Crystal & Space group & Functional & N(E) within ~0.4 eV of E$_F$ [states/eV per atom] \\
\hline
hexagonal IrCu$_{15}$ & P-6m2 & HSE06 & 0.301 \\